Simulation summary

When substitutional I on the Se site in rock-salt PbSe (No. 225) (1 in 16) is calculated with r2SCAN (remark: doubtful), the substitutional energy is 0.45 eV. We ran HSE06@PBE on a 2D form of tungsten molybdenum oxide (WMo3O12) (No. 8) (2 layers) and found that its theoretical E_g is 2.75 eV. We ran SevenNet-0 (machine-learned potential) on PdNiGeSi (No. 31) (remark: doubtful: it relaxed to a cell whose proportions differ from the given one's by over 8%) and found that its G_H is 29.41 GPa and its VRH Young's modulus is 82.44 GPa. We ran PBE on yttrium scandium indium nitride (Y2Sc3In3N8) (No. 25) and found that its mean atomic volume is 12.9 Å³/atom. When Heusler Ni2MnSn (No. 225) is calculated with LDA, the near-Fermi-level density of states (DOS, window half-width ≈ 0.2 eV) is 0.669 states/eV per atom, the Fermi velocity averaged over the Fermi surface is 4.317 10⁵ m/s, the spin polarization near E_F is -26.93 % and the maximum spin magnetic moment on a single atom is 3.608 μB. When a neutral Sn-on-Te antisite in rock-salt SnTe (Fm-3m) (32-atom cell, Sn-rich) is calculated with MACE-MPA-0 (machine-learned potential), the formation energy is 0.55 eV. When the (0001) face of yttrium oxide (Y2O3) (No. 167) (10.0 Å film) is calculated with PBEsol, the ionization potential is 3.62 eV. When a 2D form of 4H(b)-TaSe2 (4 layers) is calculated with PBE+D3(BJ), the near-Fermi-level density of states (DOS, window half-width ≈ 0.2 eV) is 0.624 states/eV per atom. When the neutral Sn vacancy in SnGe6Si (No. 156) (32-atom cell) is calculated with PBEsol, the near-Fermi-level density of states (DOS, window half-width ≈ 0.4 eV) is 0.231 states/eV per atom. We ran Stillinger-Weber (force field) on cadmium mercury zinc sulfide (CdHgZnS3) (No. 44) and found that its G_H is 28.14 GPa and its VRH Young's modulus is 74.66 GPa. When the neutral Ni vacancy in cobalt nickel silicide (CoNiSi4) (No. 123) (24-atom cell) is calculated with LDA, the near-Fermi-level density of states (DOS, window half-width ≈ 0.4 eV) is 0.256 states/eV per atom. When the (11-20) face of Co-Ag compound CoAg (No. 187) (9.3 Å film) is calculated with MACE-MPA-0 (machine-learned potential), the surface energy σ is 0.70 J m⁻². We ran PBEsol on the (001) face of sodium magnesium fluoride (NaMgF3) (No. 62) (10.7 Å film) and found that its electron affinity χ is 2.08 eV. When As substituting for P in TaNbP2 (Imm2) (25% As) is calculated with r2SCAN, the near-Fermi-level density of states (DOS, window half-width ≈ 0.4 eV) is 0.207 states/eV per atom. When TaTi3Ge2Si6 (No. 5) is calculated with PBE, the average distance from Ti to its 10 nearest neighbors is 2.714 Å and the average distance from Ta to its 10 nearest neighbors is 2.733 Å. We ran LDA on a 2D form of Mo2SSe3 (No. 31) (1 layer) (remark: doubtful: it includes the strain energy of another functional's geometry) and found that its ΔE_f is -0.77 eV atom⁻¹. When the neutral O vacancy (next to 1 Al and 1 Cu) in copper indium aluminum oxide (Cu3In2AlO6) (No. 12) (36-atom cell, from the pure elements) is calculated with r2SCAN+D3(BJ), the formation energy is 4.42 eV. When the (11-20) surface of TiTaC (P3m1) (9.2 Å film) is calculated with PBEsol, the near-Fermi-level density of states (DOS, window half-width ≈ 0.2 eV) is 0.773 states/eV per atom. We ran EAM (force field) on the (111) face of fcc Co (6.0 Å film) and found that its surface energy σ is 2.41 J m⁻². As measured, Co (Fm-3m) has a mean surface energy of 1.95 J/m² (solid-vapour, near melting point). We ran PET-OMAD-S (machine-learned potential) on Ga5N2P2As (No. 160) and found that its elastic tensor component C44 is 45.24 GPa, its polycrystalline Poisson's ratio ν (Hill average) is 0.289 and its Vickers hardness H_V from an empirical formula is 7.164 GPa. We ran r2SCAN on the (10-10) face of tin germanide (SnGe) (No. 186) (3.7 Å film, hydrogen-capped) and found that its surface energy referenced to the bulk and molecular H2 is 0.345 J m⁻². When rock-salt BaO is calculated with PBE, the unit cell dimension a is 5.615 Å, the theoretical density is 5.754 g/cc, the average nearest-neighbour interatomic distance is 2.807 Å and the minimum distance between any two atoms is 2.807 Å. When BaO (Fm-3m) is measured, a = 5.52 Å and the density is 5.992 g/cm³ (cubic, single crystal, 298 K). When the (001) surface of theta-Al2O3 (C2/m) (16.4 Å film) is calculated with PBEsol, the surface energy σ is 1.68 J m⁻². In experiments on Al2O3 (phase not stated), the mean surface energy is 0.905 J/m² (face). We ran r2SCAN on a neutral Sn vacancy in cubic BaSnO3 (Pm-3m) (35-atom cell) and found that its M_tot per cell is 4 μB and its maximum spin magnetic moment on a single atom is 0.420 μB.